TiTaO3N (P21/c) by r2SCANh, of the electrons alone, at long wavelengths → linear birefringence 0.124, refraction index 2.648
AlAs4Ca4Na (Cm, No. 8) by HSE06 → calculated VBM–CBM gap 1.58 eV
BaSrF4 (I41/amd) by HSE06 → calculated Eg^dir 8.92 eV
GaInSe3 (Cm, No. 8) by evGW0 → calculated VBM–CBM gap 1.75 eV
AlGaO3 (R32, No. 155) by r2SCAN → bulk modulus B 246 GPa
HPtSc (P4/mmm, No. 123) by PBEsol → heat of formation -0.83 eV atom⁻¹
PtAlGe (F-43m) by r2SCAN → magnetization M 0.00 μB/atom
BMoO4 (I4_1/amd, No. 141), start: r²SCAN by G0W0@r2SCAN → r2SCAN+G0W0 band gap 1.48 eV, spin-conserving Eg^dir (G0W0/r²SCAN) 2.01 eV, energy separation between spin-up and spin-down conduction band edges from one-shot GW on r2SCAN 0.00 eV, VBM spin splitting from G0W0 with an r2SCAN starting point 0.00 eV
HfMg2N6Zr3 (C2, No. 5) by r2SCAN → heat of formation -1.72 eV atom⁻¹
S2V (I-4m2, No. 119) by r2SCAN → largest atomic magnetic moment 1.04 Bohr magnetons, μ0M 0.21 T, energy advantage of parallel spin alignment over the best alternative arrangement 25 meV per magnetic atom
O6Sn3Ta2 (P6_3/mcm, No. 193) by r2SCAN+rVV10 → magnetization M 0.00 μB/atom
La5GaTi4O17 (Pnnm) by r2SCAN → calculated EP at the smallest direct gap 0.08 eV
Sr4Dy4AgCu2AuTe6Se6 (Pm) by HSE06 (remark: 4f levels left out) → calculated Eg^dir 1.03 eV
Ni2O6Si (P-31m, No. 162) by r2SCAN → highest hole effective mass in any crystal direction 2.53 m0, VB1–VB2 splitting at the VBM 0.56 eV, minimum VB1–VB2 splitting over states near the VBM 0.17 eV, absolute VBM offset between spin channels 0.00 eV
CdIr2Se4 (P-3m1, No. 164) by HSE06 → κph at 300 K along the most thermally conductive direction, from the BTE at the HSE06 level 1.86 W/m-K, bulk-normalised phonon thermal conductivity κph/κph,bulk at grain size d = 50 nm and T = 300 K (HSE06) 78 %
As4K4LiMgNiTa (I222, No. 23) by r2SCAN → bulk modulus B 31 GPa
B6La (Pm-3m, No. 221) by r2SCAN, for the best-conducting or the mean polarisation → energy ħω_pl of the lowest plasma resonance (highest-conductivity or mean polarisation) 1.76 eV
Co2CuHf2MgSb3 (P3m1, No. 156) by Meep, on r2SCAN with the gap of HSE06 → extinction ratio of the wire-grid polariser at a wavelength of 365 nm 52.4 dB, wire-grid polarizer transmittance at 365 nm 59 %
Y2Pt2O7 (Fd-3m), temperature: 300 by r2SCAN → lattice thermal conductivity along the c axis at 300 K (BTE, r2SCAN) 20.52 W/m-K
MnReTa2 (Fm-3m, No. 225) by r2SCAN, with independent particles → k_film(365 nm) 3.48, real part of the film's complex refractive index at 365 nm 3.40
HfMnCo4 (F-43m) by r2SCAN → atomic volume 12.8 A^3/atom
CsS4ScSn (C2/m, No. 12) by HSEsol → atomic volume 28.0 A^3/atom
MnNi2O4 (Cmmm, No. 65) by r2SCAN+U → atomic volume 10.2 A^3/atom
AgCu2Se3TaTe (Cm, No. 8) by r2SCAN → heat of formation -0.51 eV atom⁻¹